{"compound": "Hf₂Si(001) (I4/mcm) deposited on GaP(110) (F4̄3m)", "method": "r²SCAN+rVV10", "remark": "this method failed a lab check: work of separation", "W_sep [J/m^2]": 2.95}
{"compound": "Pm-3m LuPd(110) on P213 RuSi(110)", "method": "r²SCAN+rVV10", "remark": "this method failed a lab check: work of separation", "W_sep [J/m^2]": 3.62}
{"compound": "GeS(100) (Pnma) deposited on SiSe₂(100) (Ibam)", "method": "r²SCAN+rVV10", "W_sep [J/m^2]": 0.169, "shortest interatomic distance across the interface [angstrom]": 3.36, "interfacial dipole shift [eV]": 0.111}
{"compound": "Pm-3m CoGa(110) on P63/m Nb3S4(10-10)", "method": "r²SCAN+rVV10", "W_sep [J/m^2]": 1.58, "shortest interatomic distance across the interface [angstrom]": 2.34, "work function of CoGa minus that of Nb₃S₄ [eV]": 1.34}
{"compound": "Cr₃C(010) (Pnma) deposited on TiC(100) (Fm3̄m)", "method": "r²SCAN+rVV10", "W_sep [J/m^2]": 4.42, "shortest interatomic distance across the interface [angstrom]": 1.90, "work function of Cr₃C minus that of TiC [eV]": 0.0668}
{"compound": "C2/m TaAs2(20-1) on I4/mmm CaO2(001)", "method": "r²SCAN+rVV10", "remark": "this method failed a lab check: work of separation", "W_sep [J/m^2]": 1.20}
{"compound": "TiSi₂(010) (Cmcm) deposited on W(100) (Im3̄m)", "method": "r²SCAN+rVV10", "W_sep [J/m^2]": 5.17, "shortest interatomic distance across the interface [angstrom]": 2.45, "work function of TiSi₂ minus that of W [eV]": 0.953}
{"compound": "TaNi₂(001) (I4/mmm) deposited on NbSi₂(101̄0) (P6₂22)", "method": "r²SCAN+rVV10", "W_sep [J/m^2]": 4.57, "shortest interatomic distance across the interface [angstrom]": 2.15, "work function of TaNi₂ minus that of NbSi₂ [eV]": 0.731}
{"compound": "InBi(001) (P4/nmm) deposited on Sr₂Nb₅O₉(001) (P4/mmm)", "method": "r²SCAN+rVV10", "W_sep [J/m^2]": 0.744, "shortest interatomic distance across the interface [angstrom]": 3.13, "work function of InBi minus that of Sr₂Nb₅O₉ [eV]": 2.44}
{"compound": "P63/mmc InGaO3(0001) on R-3m Ba3P2O8(0001)", "method": "r²SCAN+rVV10", "W_sep [J/m^2]": 0.274, "shortest interatomic distance across the interface [angstrom]": 3.00, "interfacial dipole shift [eV]": 1.53}
{"compound": "MgSiAs₂(101) (I4̄2d) deposited on MnO(100) (Fm3̄m)", "method": "r²SCAN+rVV10", "W_sep [J/m^2]": 0.872, "shortest interatomic distance across the interface [angstrom]": 1.95, "interfacial dipole shift [eV]": 0.858}
{"compound": "Zr(0001) (P6₃/mmc) deposited on CdS(111)A (F4̄3m), coincidence cell 2", "method": "r²SCAN+rVV10", "remark": "this method failed a lab check: work of separation", "W_sep [J/m^2]": 2.63}
{"compound": "HfH₂(101) (I4/mmm) deposited on MnAl(101) (P4/mmm)", "method": "r²SCAN+rVV10", "W_sep [J/m^2]": 2.53, "shortest interatomic distance across the interface [angstrom]": 1.89, "work function of HfH₂ minus that of MnAl [eV]": -1.10}
{"compound": "LiPd(101̄0) (P6̄m2) deposited on In₄Te₃(010) (Pnnm)", "method": "r²SCAN+rVV10", "remark": "this method failed a lab check: work of separation", "W_sep [J/m^2]": 1.05}
{"compound": "SrTiO₃(100) (Pm3̄m) deposited on SrMoO₄(001) (I4₁/a)", "method": "r²SCAN+rVV10", "W_sep [J/m^2]": 1.20, "shortest interatomic distance across the interface [angstrom]": 2.20, "interfacial dipole shift [eV]": 0.925}
{"compound": "R-3m TlBiS2(0001) on F-43m GaAs(111)A, fit 2", "method": "r²SCAN+rVV10", "W_sep [J/m^2]": 0.337, "shortest interatomic distance across the interface [angstrom]": 2.77, "interfacial dipole shift [eV]": -0.306}